Computed values

## B1 PbTe, (110)-oriented surface, 13.9 Å thick film
PBE results
avg. NN distance rNN: 3.100 Å
vertical distance between the film's topmost and bottommost nuclei: 11.97 Å
minimum interatomic distance: 3.078 Å

## tetragonal Cu2Ru (I4/mmm, #139), (001)-oriented surface, 17.5 Å thick film
PBE results
avg. NN distance rNN: 2.563 Å
vertical distance between the film's topmost and bottommost nuclei: 15.45 Å
minimum interatomic distance: 2.563 Å

## InCl (Cmcm), (001) surface, 15.8 Å film
r2SCAN results
avg. NN distance rNN: 2.805 Å
vertical distance between the film's topmost and bottommost nuclei: 13.04 Å
minimum interatomic distance: 2.711 Å

## C38-type AlGeMn, (100)-oriented surface, 7.7 Å thick film
PBEsol results
avg. NN distance rNN: 2.478 Å
vertical distance between the film's topmost and bottommost nuclei: 6.093 Å
minimum interatomic distance: 2.441 Å

## Ge4H, sheet, chlorine replacing the outermost hydrogen
PBE results
avg. NN distance rNN: 2.364 Å
thickness between the outermost atoms: 15.10 Å
nearest-neighbour distance from a substitution site to the rest of the slab: 2.176 Å

## trigonal GaInSe2 (P3m1, #156), sheet, N = 2 layers
PBE+D3(BJ) results
avg. NN distance rNN: 2.573 Å
thickness between the outermost atoms: 13.32 Å
average spacing between neighboring layers: 8.077 Å

## Co, (0001) film, around 14 angstroms thick, outermost cobalt swapped out for rhodium
PBE results
avg. NN distance rNN: 2.483 Å
thickness between the outermost atoms: 12.34 Å
nearest-neighbour distance from a substitution site to the rest of the slab: 2.574 Å

## trigonal Cd2MgS2Se (P3m1, #156), (11-20)-oriented surface, 8.4 Å thick film
PBE results
avg. NN distance rNN: 2.486 Å
vertical distance between the film's topmost and bottommost nuclei: 6.753 Å
minimum interatomic distance: 2.390 Å